Simulation summary

r2SCAN meta-GGA gives La2ZnSi3 [Fmmm] an electrons per atom (filled shells, Si 3p) of 3.0 and a band centre from the Fermi level (filled shells, Si 3p) of -3.58 eV. r2SCAN meta-GGA predicts that cubic Al1 Hf1 Pd1 Rh1 [F-43m] has a plasma frequency of 4.81 eV, a rms Fermi velocity of 5.01 ×10⁵ m/s and a resistivity times mean free path of 11.0 ×10⁻¹⁶ Ω m².